## Ge (space group Fd-3m), slip by 1/2[1-10] on (111), shuffle plane, n-type with a carrier density of 2×10²⁰ cm⁻³
PBEsol on r2SCAN geometries results
remark: not checked against measurements
γus (normal relaxation only): 1155 mJ/m²

## a-In–Ga–Zn–O with cation ratio In:Ga:Zn = 2:3:1, Zn atom (bonded to 4 O; 3.14 Å from the defect) at an O vacancy holding two H (charge 0; as two H on metals; the missing O was bonded to 1 In and 2 Ga; nearest metals Ga at 1.8 Å, In at 2.1 Å, Ga at 2.5 Å, Zn at 3.3 Å and Ga at 3.4 Å)
LAK on r2SCAN geometries results
remark: such values missed their lab check; a learned potential made the glass
⁶⁷Zn quadrupolar coupling constant C_Q: 16.4 MHz

## β-Si3N4 (space group P6_3/m), Nb substituting for Si, N↑ − N↓ equivalent to 0 μB at q = +1 and 1 μB at q = 0
HISS results
remark: such barriers missed their lab check, and real ones can be far lower
classical barrier to hole trapping by the defect in charge state 0, from configuration-coordinate curves: 1.53 eV
Marcus barrier for hole capture in charge state 0: 1.42 eV

## Si-doped t-HfO2 (P42/nmc, 6.25% Si on cation sites), on a (111) polar-phase template at -1% epitaxial strain, in its own energetically favored orientation, one Hf30Si2O64 quasirandom configuration
HSE06 on r2SCAN+rVV10 geometries results
remark: not checked against measurements; the tetragonal cell is distorted, and is tetragonal only on average
top of the occupied states relative to that of the polar orthorhombic Pca2_1 film, anion-aligned: -0.16 eV
CBM position referenced to the CBM of the polar Pca21 film, using anion alignment: 0.08 eV

## clean W(110) vs. a-Si3N4, σ(NH2) = 4.3 nm⁻², σ(NH) = 4.3 nm⁻², initial uptake of tetrakis(dimethylamido)hafnium after the inhibitor benzotriazole (100 Pa; a full layer wherever it stays), precursor partial pressure 10 Pa
transition-state theory on r2SCAN+rVV10 (no better than guessing on published processes) results
remark: this method missed its lab check on sticking probabilities; first steps on ideal surfaces, not a film's selectivity; one patch of a glass that a learned potential made; the limits are for a further step that takes 1 s or no time; the slab has a lower form; this approach missed its lab check on selectivity; uptake on Si3N4 may be too low; uptake on W(110) may be too high
lower limit of log_10[R_uptake(W(110))/R_uptake(Si3N4)] at 150 °C: 40.9
lower limit of log_10[R_uptake(W(110))/R_uptake(Si3N4)] at 250 °C: 33.4
lower limit of log_10[R_uptake(W(110))/R_uptake(Si3N4)] at 350 °C: 28.0
upper limit of the common logarithm of the uptake rate on W(110) divided by that on Si3N4, 150 °C: 50.1
upper limit of the common logarithm of the uptake rate on W(110) divided by that on Si3N4, 250 °C: 40.9
upper limit of the common logarithm of the uptake rate on W(110) divided by that on Si3N4, 350 °C: 34.3

## elementary step RhH(CO)3* + * → RhH(CO)2* + CO* on Rh(111)
optB88-vdW//rev-vdW-DF2 results
remark: the same calculation in rev-vdW-DF2 missed its lab check
Ea from the adsorbed reactant: 0.19 eV

## gas-phase dissociative ionization e⁻ + WCp(NO) → WCp + NO⁺ + 2 e⁻
ωB97M-V//ωB97X-D3(BJ) results
remark: not checked against measurements; a ground state's spin is unsure; spin-contaminated; a structure keeps a stray imaginary mode
0 K thermochemical limit for the reaction: 12.99 eV

## low-density a-InGaZnO4 model with ρ = 5.53 g·cm⁻³, O atom (bonded to 2 In and 1 Ga; to 2 In and 2 Ga without the defect; 2.48 Å from the defect) at an O vacancy (charge +2; the missing O was bonded to 2 In and 1 Zn; nearest metals In at 2.2 Å, In at 2.4 Å, Zn at 2.6 Å, Zn at 3.7 Å and Zn at 3.7 Å)
DFT-r2SCAN results
remark: such values missed their lab check; a learned potential made the glass
nuclear quadrupole coupling constant C_Q of ¹⁷O: -4.89 MHz
quadrupolar asymmetry parameter ηQ: 0.62

## wurtzite ZnO, N substituting for O paired with H in an interstitial position, charge 0, Cs symmetry, atom: the defect's N, with 1 H and 4 Zn as neighbours
DFT-r2SCAN results
on-site force constant along the stiffest axis (all other atoms fixed): 46.0 eV/Å²
on-site IFC (intermediate axis, other atoms fixed): 10.4 eV/Å²
on-site IFC (softest axis, other atoms fixed): 10.0 eV/Å²

## amorphous In-Ga-Zn oxide (In:Ga:Zn = 1:3:2), Zn atom (neighbours O at 1.92, 1.95 and 2.33 Å; H at 1.65 Å; nearest metal Zn at 2.90 Å; 1.65 Å from the defect) at an O vacancy holding one H (charge 0; as H on metal; the missing O was bonded to 1 In, 1 Ga and 1 Zn; nearest metals Zn at 1.8 Å, Ga at 1.8 Å, In at 2.5 Å, Ga at 3.1 Å and Zn at 3.2 Å)
DFT-r2SCAN results
remark: not checked against measurements; a learned potential made the glass; the isotropic part lacks core polarization; this form is never the stable one in HSE06
A_iso(⁶⁷Zn): -11.0 MHz
smallest-magnitude principal component of the zinc-67 hyperfine interaction: -4.0 MHz
intermediate-magnitude principal component of the zinc-67 hyperfine interaction: -13.1 MHz
principal value of A(⁶⁷Zn) with the largest magnitude: -15.9 MHz

## ordered Sc0.125Al0.875N (space group Cm), P substituting for Sc, ordered phase of the alloy
r2SCAN with HSE06 band edges results
remark: the host's gap may be too narrow
(0/2+) charge transition level above the VBM: 4.30 eV
(0/2+) charge transition level below the CBM: 1.04 eV

## a-ZrO2/a-Al2O3 stack, O atom (bonded to 3 Al at 1.77 to 1.80 Å; 4.7 Å from the defect's centre; 3.4 Å into the amorphous Al2O3 from the interface) at an O vacancy (charge 0; 5.2 Å into the amorphous Al2O3 from the interface) in a stack
DFT-HSE06 results
remark: one small model of the interface
IAO-derived net atomic charge q(O) in the ground state: -0.91 e

## bare Ru(0001), surface Ru atom (bonded to 9 Ru, and to S of the adsorbate; level with the adsorbate-free surface's top heavy atom; one of 2 alike) beside intact adsorbed BuSH, coverage 0.99 per nm²
r2SCAN ΔSCF on r2SCAN+rVV10 geometries results
remark: its lab check passed, but had no case like this; at best metastable, as a reacted form is lower
Ru 3d5/2 core-electron binding energy (CEBE) from EF on a scale anchored to one measured line: 279.75 eV
Ru 3d5/2 core-level shift with respect to the substrate line: -0.24 eV
Ru 3d5/2 core-level shift excluding final-state screening, relative to the same line of the substrate: -0.24 eV
final-state term of ΔEB(Ru 3d5/2) relative to the substrate peak: 0.00 eV

## CuAl2 (space group I4/mcm), free-standing 2.9 nm thick (100) film, [001] transport at 300 K, 29-atomic-layer slab with two Al-terminated surfaces, each cleaved 1.09 Å above the underlying Al layer
DFT-r2SCAN results
remark: not checked against measurements
ballistic conductance normalised to width: 32.2 G₀/nm
area-specific ballistic conductance G_bal/A: 0.861 ×10¹⁵ S/m²
ballistic conductance per area normalized to the bulk value: 0.772
conductivity ratio σ/σ_bulk assuming equal, constant relaxation times: 0.629

## gaseous P(OMe)2, name: dimethoxophosphorus
ωB97M-V without VV10//ωB97X-D3(BJ) results
remark: not checked against measurements
static isotropic electronic polarizability α_iso: 9.11 Å^3

## IrTe2 (space group C2), structure optimized with r2SCAN, axes chosen so that c > a > b
DFT-HSE06 results
remark: without dispersion, so weakly bound layers or chains may lie too far apart
resistivity scaling figure of merit ρλ (constant-λ approximation, from orientation-averaged σ): 36.5 ×10⁻¹⁶ Ω m²

## NbC (space group Fm-3m)
DFT-r2SCAN results
length of lattice vector a: 4.479 angstrom
lab value: a = 4.462 Å (cubic, X-ray diffraction)

## gaseous OsCl, name: osmium monochloride
B2GP-PLYP-D3(BJ)//ωB97X-D3(BJ) results
electronic energy of the sextet state with respect to the quartet state: 0.27 eV

## amorphous SiO2 film surface with an areal OH density of 4.1/nm², reaction [CHO2]* + MoCl5 → Cl* + [CHO2]MoCl4 at a full inhibitor layer of HCOOH (bound by HCOOH + OH* → CHO2* + H2O; 4.1 per nm²), lateral cell area: 1.45 nm²
rev-vdW-DF2//r2SCAN+rVV10 results
remark: not checked against measurements; an unconfirmed saddle; one patch of a glass that a learned potential made; the slab has a lower form
apparent activation energy relative to the separated reactants: 0.33 eV
transition-state energy relative to the adsorbed state: 1.14 eV

## the gas-phase ligand exchange TaF5 + Si2H6 → TaHF4 + SiH3SiH2F
PBE0-D3(BJ)//ωB97X-D3(BJ) results
remark: not checked against measurements
activation enthalpy ΔH‡ at 298 K for the singlet pathway from isolated reactants: 67.4 kJ mol⁻¹

## W on the Ti site at the (131) twin boundary in C54 TiSi2, solute coverage of one atom per 0.73 nm², a < b < c setting
RPBE results
remark: not checked against measurements
Rice-Wang strengthening energy per solute atom (positive = strengthening, negative = embrittling), solute in its most stable site on either fracture surface: -0.11 eV

## gas-phase dissociative electron attachment e⁻ + MoCl3(PMe3) → MoCl2(PMe3) + Cl⁻
B2GP-PLYP-D3(BJ)//ωB97X-D3(BJ) results
remark: not checked against measurements; a ground state's spin is unsure
0 K thermochemical limit for the reaction: 0.17 eV

## a-In–Ga–Zn–O with cation ratio In:Ga:Zn = 2:2:1, In atom (neighbours O at 2.11, 2.11, 2.13, 2.14, 2.33 and 2.45 Å; nearest metal Ga at 3.01 Å), undefected host, quenched structure no. 4
LAK ΔSCF on r2SCAN geometries results
remark: not checked against measurements; a learned potential made the glass
ΔEB(In 3d) with respect to the pristine-film In average: 0.00 eV

## W(CO)6/Cu2O(111), clean surface, non-dissociative adsorption, θ = 0.81 nm⁻²
HSE06-D3//r2SCAN+rVV10 results
remark: not checked against measurements; the surface is metastable, as it has a lower form; a bond of the surface opens
ΔE_ads (negative means binding): -1.54 eV

## Hf single atom + V_Se(top) + V_Se(bottom), same column, in free-standing 1H-MoSe2 monolayer
RPBE on r2SCAN+rVV10 geometries results
remark: the same calculation in r2SCAN+rVV10 missed its lab check
E_sheet + E_free atom − E_sheet+atom at the most stable site: 5.17 eV
saddle-point energy for permeation relative to the free atom: -2.83 eV
most favourable site energy, adatom on the perfect sheet taken as zero: -3.70 eV
transition-state energy for passing through the sheet, relative to an adatom on the pristine sheet: -1.36 eV

## dissociation of adsorbed cyclo[C(CHCH)CHCHCHCHCH] into cyclo[C(CCH)CHCHCHCHCH]* and H* on Mo(110)
harmonic transition-state theory on rev-vdW-DF2 results
remark: this method missed its lab check on barriers
base-10 logarithm of the forward reaction rate constant in s⁻¹ at 200 °C: 9.3
base-10 logarithm of the forward reaction rate constant in s⁻¹ at 300 °C: 10.0
base-10 logarithm of the forward reaction rate constant in s⁻¹ at 400 °C: 10.5
log10(k_rev/s⁻¹) at 300 °C, per site at unit coverages: 3.3

## Ir(111) slab with a p(2×2) array of O adatoms in threefold fcc positions (¼ monolayer), C atom (bonded to 2 H and 2 C; one of 2 alike) of intact adsorbed BuSH, areal coverage of 0.98 per square nanometer
RPBE ΔSCF on r2SCAN+rVV10 geometries results
remark: its lab check passed, but had no case like this; the hole is probably overscreened in this small cell
C 1s core-electron binding energy (CEBE) from EF on a scale anchored to one measured line: 284.50 eV

## single Mo atom on freestanding 1H-MoS2 monolayer with two adjacent S column vacancies (four S atoms missing), initial adsorption site, periodic layer of 77 atoms per supercell
HSE06+rVV10 on r2SCAN+rVV10 geometries results
HOMO level, with the atom-side vacuum level as zero: -5.75 eV
ε_LUMO relative to E_vac on the atom's side: -4.76 eV

## IrSi(011) (Si termination, axes b < a < c) with a CH adlayer, simulation cell of 1.57 nm² in the surface plane
optB88-vdW//rev-vdW-DF2 results
remark: not checked against measurements; the surface itself rearranges; lies above a mixture of thinner and denser layers in rev-vdW-DF2
E_f per adsorbate at 2.5 nm⁻² (average, referenced to CH4(g) and H2(g)): 1.77 eV
E_f per adsorbate at 5.1 nm⁻² (average, referenced to CH4(g) and H2(g)): 1.78 eV

## Si–H cleavage reaction of Si(OH)F2-H with HF2⁻ in water, 3 additional explicit H₂O, etchant at 1 mol L⁻¹, associative reaction path
ωB97M-V/SMD//B3LYP-D4 results
remark: this method missed its lab check; the change with temperature is unreliable
Gibbs free energy barrier at 80 °C (largest rise from the reactants or any preceding minimum, including off-path minima): 59.0 kJ mol⁻¹
lg(k/s⁻¹) per bond from Eyring theory at 80 °C and c(etchant) = 1 mol/L: 4.1

## 6.25 cat.% Mo-doped tetragonal ZrO2 (P42/nmc) with compensating vacancies on 3.12% of cation sites, stress-free, Zr29Mo2O64 SQS supercell, one configuration
DFT (LDA) results
remark: the same calculation in r2SCAN+rVV10 missed its lab check
energy referenced to the polar Pca21 structure: -6.2 meV per formula unit

## monoclinic HfO2, Ru substituting for Hf, charge +1, spin 3/2, about C1 symmetry, nucleus: O with 3 Hf at 2.06 to 2.12 Å, 2.76 Å from the atom with the most spin
PBEsol on HSE06 geometries results
Fermi contact hyperfine coupling a_iso of ¹⁷O: -2.73 MHz
¹⁷O anisotropic hfi parameter (A∥ − a)/2: -2.20 MHz
nuclear quadrupole coupling constant of ¹⁷O: 1.45 MHz
local spin population from Voronoi analysis: 0.041 electrons